Simulation summary

Q: What does DFT (PBEsol) give for ZrS2 (Fm-3m)?
A: The density of states within about 0.4 eV of the Fermi level is 0.379 states/eV per atom.

Task: estimate the EV93 result for ordered RuSi<sub>0.5</sub>Ge<sub>0.5</sub> (P-3m1) (3 + 3 superlattice).
Answer: density of states within about 0.4 eV of the Fermi level 0.231 states/eV per atom

Q: What does WC give for Nb<sub>3</sub>Ti<sub>2</sub>Mo<sub>2</sub> (R-3m)?
A: The density of states within about 0.4 eV of the Fermi level is 1.190 states/eV per atom.

Task: estimate the DFT (r2SCAN) result for MoWPt4Co2 (Amm2) (1 + 1 superlattice).
Answer: density of states within about 0.4 eV of the Fermi level 0.869 states/eV per atom, spin polarisation near the Fermi level -13.29 % and largest spin moment on one atom 1.675 μB

Q: What does DFT (PBEsol) give for GdYAl4 (F-43m) (1 + 1 superlattice)?
A: The density of states within about 0.4 eV of the Fermi level is 0.556 states/eV per atom, the spin polarisation near the Fermi level is -12.91 % and the largest spin moment on one atom is 6.923 μB.

Task: estimate the MS0 result for Hf<sub>2</sub>OsAl<sub>3</sub> (P6<sub>3</sub>/mmc).
Answer: density of states within about 0.4 eV of the Fermi level 0.604 states/eV per atom

Task: estimate the HISS result for UCuP<sub>2</sub> (P4/nmm).
Answer: density of states within about 0.4 eV of the Fermi level 0.248 states/eV per atom, spin polarisation near the Fermi level 27.10 % and largest spin moment on one atom 1.904 μB

Task: estimate the DFT (PBEsol) result for BaPdRuSi<sub>2</sub> (I-4m2).
Answer: density of states within about 0.4 eV of the Fermi level 0.379 states/eV per atom

Q: What does DFT (r2SCAN) give for TaNbB<sub>3</sub> (C2/m) (2 + 2 superlattice)?
A: The density of states within about 0.4 eV of the Fermi level is 0.261 states/eV per atom.

Task: estimate the HISS result for VCoGe2 (P4/nmm).
Answer: density of states within about 0.4 eV of the Fermi level 0.310 states/eV per atom

Task: estimate the hybrid DFT (HSE06) result for D0a Cu<sub>3</sub>Al.
Answer: density of states within about 0.4 eV of the Fermi level 0.253 states/eV per atom

Q: What does DFT (PBEsol) give for Zr<sub>2</sub>V<sub>3</sub>W (R-3m)?
A: The density of states within about 0.4 eV of the Fermi level is 1.395 states/eV per atom, the shear modulus (Hill average) is 37.28 GPa, the Young's modulus (Hill average) is 104.2 GPa, the elastic constant C11 is 211.0 GPa, the elastic constant C12 is 135.2 GPa and the elastic constant C13 is 153.5 GPa.

Task: estimate the EV93 result for BaSrMgZnN (Pmmm) (3 + 3 superlattice).
Answer: density of states within about 0.4 eV of the Fermi level 0.676 states/eV per atom

Q: What does DFT (r2SCAN) give for TiAlRu (Pmma) (2 + 2 superlattice)?
A: The density of states within about 0.4 eV of the Fermi level is 0.607 states/eV per atom.

Task: estimate the DFT-LDA result for HfVS<sub>4</sub> (P-3m1).
Answer: density of states within about 0.4 eV of the Fermi level 0.457 states/eV per atom, spin polarisation near the Fermi level 64.55 % and largest spin moment on one atom 0.990 μB

Task: estimate the HSE12s result for MnCo<sub>2</sub>Sn (Fm-3m).
Answer: density of states within about 0.4 eV of the Fermi level 0.502 states/eV per atom, spin polarisation near the Fermi level -59.90 % and largest spin moment on one atom 4.041 μB
As measured, it has an ordered moment of 4 μB (L2_1, for Mn).

Task: estimate the DFT (PBEsol) result for Mg<sub>2</sub>Rh<sub>2</sub>Ga<sub>3</sub> (C2/m).
Answer: density of states within about 0.4 eV of the Fermi level 0.345 states/eV per atom

Task: estimate the r2SCAN+D3(BJ) result for TaSeS (Cm).
Answer: density of states within about 0.4 eV of the Fermi level 0.456 states/eV per atom

Q: What does MS-B86bl give for ordered Ti<sub>3</sub>Te<sub>0.5</sub>S<sub>0.5</sub> (Amm2) (1 + 1 superlattice)?
A: The density of states within about 0.4 eV of the Fermi level is 0.844 states/eV per atom.

Task: estimate the r2SCAN-L result for Mo2Pd3Au3 (Pmmm) (1 + 1 superlattice).
Answer: density of states within about 0.4 eV of the Fermi level 1.100 states/eV per atom

Task: estimate the DFT (PBEsol) result for ZnSnTe2 (R-3m) (1 + 1 superlattice).
Answer: density of states within about 0.4 eV of the Fermi level 0.306 states/eV per atom

Task: estimate the hybrid DFT (HSE06) result for MoSi2-type Au<sub>2</sub>Al.
Answer: density of states within about 0.4 eV of the Fermi level 0.203 states/eV per atom

Task: estimate the r2SCAN-L result for ordered Ta<sub>0.5</sub>Nb<sub>0.5</sub>N (Pmma) (1 + 1 superlattice).
Answer: density of states within about 0.4 eV of the Fermi level 0.185 states/eV per atom

Task: estimate the DFT-LDA result for A15 V<sub>3</sub>Sn (Pm-3n).
Answer: density of states within about 0.4 eV of the Fermi level 1.423 states/eV per atom